| crystal | symmetry | case | method | remark | result |
|---|---|---|---|---|---|
| SrAg2Al2 | I4/mmm | (100)-oriented surface, d_slab = 8.7 Å | SCAN+rVV10 | doubtful: it includes the strain energy of another functional's geometry | surface energy per unit area 1.12 J/m2 |
| Fe2PtNi | R-3m | (11-20)-oriented surface, d_slab = 6.5 Å | HSE12s | - | DOS near EF (about ±0.2 eV) 0.160 states/eV per atom; spin polarization P close to the Fermi level 20.34 %; largest single-site spin moment (m_max) 3.519 μ_B |
| Pd3AuSb8 | R-3 | - | r²SCAN | - | average volume per atom 23.6 Å^3/atom |
| InAlS2 | C2/m | (110) surface, 10.1 Å film | PBEsol | - | average nearest-neighbor distance 2.329 Å; z_max − z_min of the slab's atomic positions 9.049 Å; minimum distance between any two atoms 2.142 Å |
| Y2CuTe | Cmcm | (110) surface, 7.9 Å film | r²SCAN | - | vacuum work function 2.96 eV |
| FePt4Ni4 | I4/mmm | (110)-oriented surface, d_slab = 11.1 Å | r²SCAN+rVV10 | - | vacuum work function 5.28 eV |
| Ca2Ti2SnO8 | C2/m | - | SevenNet-0 (machine-learned potential) | - | bulk modulus B 114 GPa |
| Mg2Si | Pnma | (001) surface, 12.0 Å film | HSE06 | - | vacuum work function 3.57 eV |
| Mo2RhCo | P4/mmm | Nb substituting for Mo, 1 in 16 | r²SCAN | - | DOS near EF (about ±0.4 eV) 0.667 states/eV per atom |
| ErPdAsP | P4/nmm | - | PBEsol | - | heat of formation -0.95 eV per atom |
| NbC2 | P63/mmc | - | HISS | - | average volume per atom 8.9 Å^3/atom |
| TiNi2Cu | P4/mmm | (110)-oriented surface, d_slab = 10.7 Å | vdW-DF3-opt1 | - | vacuum work function 4.80 eV |